DFT results

H-terminated Si(111) with one H per top-layer Si atom, etch step (*Si)GeI3 + H(g) → *Si• + GeHI3(g) (H• breaking the last Ge-Si back bond, from the Ge side), 1.15 nm² cell / RPBE//r2SCAN+rVV10 (remark: not checked against measurements) / adsorption energy of the unreacted molecule (negative = exothermic): 0.08 eV / energy change of reaction, separated reactants to products after desorption: -1.46 eV
α-phase Al2O3(0001) surface after hydroxylation, with an areal density of bridging OH of 15.3 nm⁻², reaction O-H* + SiPh(OMe)3 → O-SiPh(OMe)2* + MeOH (first ligand exchange), 1.37 nm² cell / r2SCAN+rVV10 (remark: not checked against measurements) / precursor-state adsorption energy before reaction (negative = bound): -1.14 eV / energy change on going from the separated reactants to the separated products: -0.53 eV / E(separated products, best site found) − E(separated reactants): -0.74 eV / pre-desorption reaction energy, from separated reactants to adsorbed products: -1.32 eV / desorption energy E_des (gaseous product): 0.79 eV
otherwise H-covered 4H-SiC(000-1) with bilayer steps, reaction GeH4(g) → GeH3* + H* (dissociative adsorption; GeH3 goes to the C atom and H to the Si atom) at an atom of a step's edge and a top atom bonded to it (bare Si and bare C), 2.62 nm² cell / ωB97M-V//r2SCAN+rVV10 (remark: not checked against measurements) / precursor-state adsorption energy before reaction (negative = bound): -0.40 eV / reaction energy ΔE, separated reactants → product: -3.04 eV
β-Si3N4(0001) with surface group densities of 6.0 nm⁻² for NH2 and 6.0 nm⁻² for NH, etch step (*N)ZrF3 + H2O(g) → *NH + ZrF3(OH)(g) (H2O breaking the last Zr-N back bond; once the site has reacted with 2 HF; Zr in place of the reacting Si atom; the site also has a dative bond to *NH2), 1.50 nm² cell / HSE06-D3(BJ)//r2SCAN+rVV10 with a ωB97M-V cluster correction (remark: not checked against measurements) / adsorption energy of the pre-reaction complex (negative if exothermic): -0.51 eV / ΣE(isolated products) − ΣE(isolated reactants): 1.00 eV / energy change on forming the adsorbed products from the separated reactants: -0.90 eV / desorption energy E_des of the volatile product: 1.90 eV
clean Si(001) 2×1, reaction PH3(g) → PH2* + H* (dissociative adsorption; PH2 goes to the Si atom and H to the Ge atom) at neighbouring atoms of two dimers in one row (bare Si and bare Ge), 2.36 nm² cell / rev-vdW-DF2//r2SCAN+rVV10 (remark: not checked against measurements) / precursor-state adsorption energy before reaction (negative = bound): -1.10 eV
α-cristobalite SiO2(101) with 4.9 single silanols per nm², reaction O-SiMe2(NMe2)* + O3 → O-SiMe(NMe2)(CH2-OOOH)* (oxidant's insertion; following O-H* + SiMe2(NMe2)2 → O-SiMe2(NMe2)* + HNMe2; the grafted Si is bonded to one O of the surface), 1.63 nm² cell / rev-vdW-DF2//r2SCAN+rVV10 (remark: not checked against measurements; an electron probably moves on adsorption; the surface has already gained unpaired spins) / precursor-state adsorption energy before reaction (negative = bound): -0.44 eV
α-AlF3(01-12) with a single AlF3 ad-unit, ligand transfer F* + SiHCl(CH3)2 → Cl* + SiHF(CH3)2, which hands Cl to the added Al atom (originally bonded to 5 F), 1.92 nm² cell / r2SCAN+rVV10 (remark: not checked against measurements) / adsorption energy of the unreacted molecule (negative = exothermic): -1.10 eV / energy change of reaction, separated reactants to products after desorption: 0.17 eV / energy of the adsorbed product state with respect to the separated reactants: -0.16 eV / desorption energy of the product molecule: 0.33 eV / energy of the separated products relative to the separated reactants, in the most stable surface configuration found: -0.08 eV
hydroxylated monoclinic ZrO2(-111) with 4.5×10¹⁴ cm⁻² bridging OH groups, reaction O-H* + Hf(NEtMe)4 → O-Hf(NEtMe)3* + HNEtMe (first ligand exchange), 1.33 nm² cell / HSE06-D3(BJ)//r2SCAN+rVV10 (remark: not checked against measurements) / precursor-state adsorption energy before reaction (negative = bound): -2.46 eV / energy change on going from the separated reactants to the separated products: -2.64 eV / E(separated products, best site found) − E(separated reactants): -3.52 eV / pre-desorption reaction energy, from separated reactants to adsorbed products: -3.08 eV / desorption energy E_des (gaseous product): 0.44 eV